First-principles data

Compound  Symmetry  Method  Result
Ag2 K2 S4 Zr1  No. 21  r2SCAN+rVV10 shifted to the HSE06 gap  static refractive index n(0) 2.20; high-frequency relative permittivity 4.86; refractive index at 589 nm 2.32; zero-frequency electronic birefringence Δn(0) 0.043; optical birefringence at 589 nm 0.044; Abbe number Vd 13
Ni3 O16 Te2 Ti3  No. 8  r2SCAN+U shifted to the HSE06 gap  static refractive index n(0) 2.27; high-frequency relative permittivity 5.17; refractive index at 589 nm 2.54; zero-frequency electronic birefringence Δn(0) 0.288; optical birefringence at 589 nm 0.548; direct-transition absorption onset at α = 1 × 10⁴ cm⁻¹ 1.65 eV
Bi1 Cl6 K1 Pd1  No. 149  r2SCAN+rVV10 shifted to the HSE06 gap  static refractive index n(0) 1.90; high-frequency relative permittivity 3.60; refractive index at 589 nm 1.96; zero-frequency electronic birefringence Δn(0) 0.055; optical birefringence at 589 nm 0.070; direct-transition absorption onset at α = 1 × 10⁴ cm⁻¹ 2.76 eV
As2 La2 Mn1 O2 Zn1  No. 115  r2SCAN shifted to the HSE06 gap  static refractive index n(0) 2.95; high-frequency relative permittivity 8.72; refractive index at 589 nm 3.52; zero-frequency electronic birefringence Δn(0) 0.240; optical birefringence at 589 nm 0.483; direct-transition absorption onset at α = 1 × 10⁴ cm⁻¹ 2.05 eV
In2 K1 O2 Rb1  No. 8  r2SCAN shifted to the HSE06 gap  static refractive index n(0) 2.30; high-frequency relative permittivity 5.28; refractive index at 589 nm 2.83; zero-frequency electronic birefringence Δn(0) 0.261; optical birefringence at 589 nm 0.487; direct-transition absorption onset at α = 1 × 10⁴ cm⁻¹ 1.81 eV
Mn1 O5 Si1 Zn1  No. 2  r2SCAN+U shifted to the HSE06 gap  static refractive index n(0) 2.13; high-frequency relative permittivity 4.53; refractive index at 589 nm 2.23; zero-frequency electronic birefringence Δn(0) 0.098; optical birefringence at 589 nm 0.135; Abbe number Vd 14
Ba1 O4 Te1  No. 60  r2SCAN shifted to the HSE06 gap  static refractive index n(0) 1.77; high-frequency relative permittivity 3.15; refractive index at 589 nm 1.80; zero-frequency electronic birefringence Δn(0) 0.026; optical birefringence at 589 nm 0.029; Abbe number Vd 41
Br8 Ca1 Pb2 Sr1  No. 10  r2SCAN shifted to the HSE06 gap+SOC  static refractive index n(0) 2.00; high-frequency relative permittivity 3.98; refractive index at 589 nm 2.09; zero-frequency electronic birefringence Δn(0) 0.053; optical birefringence at 589 nm 0.062; Abbe number Vd 14
Mo1 O6 W1  No. 14  r2SCAN shifted to the HSE06 gap  static refractive index n(0) 2.87; high-frequency relative permittivity 8.26; refractive index at 589 nm 3.53; zero-frequency electronic birefringence Δn(0) 0.042; optical birefringence at 589 nm 0.048; direct-transition absorption onset at α = 1 × 10⁴ cm⁻¹ 2.00 eV
gamma-NiB4O7  -  r2SCAN+U shifted to the HSE06 gap  static refractive index n(0) 1.74; high-frequency relative permittivity 3.02; refractive index at 589 nm 1.75; zero-frequency electronic birefringence Δn(0) 0.020; optical birefringence at 589 nm 0.022; Abbe number Vd 78
Mn2GeCl6  C2/m  r2SCAN+U+rVV10 shifted to the HSE06 gap  static refractive index n(0) 1.99; high-frequency relative permittivity 3.97; refractive index at 589 nm 2.06; zero-frequency electronic birefringence Δn(0) 0.086; optical birefringence at 589 nm 0.107; Abbe number Vd 20
N2 O1 Zr2  No. 8  r2SCAN shifted to the HSE06 gap  static refractive index n(0) 2.68; high-frequency relative permittivity 7.18; refractive index at 589 nm 2.83; zero-frequency electronic birefringence Δn(0) 0.127; optical birefringence at 589 nm 0.167; Abbe number Vd 14
Cs1 H3 Mg1 N2  No. 62  r2SCAN shifted to the HSE06 gap  static refractive index n(0) 1.76; high-frequency relative permittivity 3.09; refractive index at 589 nm 1.80; zero-frequency electronic birefringence Δn(0) 0.045; optical birefringence at 589 nm 0.063; Abbe number Vd 22
Al1 Cu1 F6 Tl1  No. 5  r2SCAN shifted to the HSE06 gap  static refractive index n(0) 1.49; high-frequency relative permittivity 2.22; refractive index at 589 nm 1.50; zero-frequency electronic birefringence Δn(0) 0.027; optical birefringence at 589 nm 0.029; Abbe number Vd 56
Bi2 Li1 O6 Ru1  No. 14  r2SCAN shifted to the HSE06 gap  static refractive index n(0) 2.92; high-frequency relative permittivity 8.53; refractive index at 589 nm 3.92; zero-frequency electronic birefringence Δn(0) 0.117; optical birefringence at 589 nm 0.594; direct-transition absorption onset at α = 1 × 10⁴ cm⁻¹ 1.59 eV
C22H22Cl2CuN2O8S2  P-1  r2SCAN+rVV10 shifted to the HSE06 gap  static refractive index n(0) 1.78; high-frequency relative permittivity 3.16; refractive index at 589 nm 1.82; zero-frequency electronic birefringence Δn(0) 0.346; optical birefringence at 589 nm 0.396; Abbe number Vd 24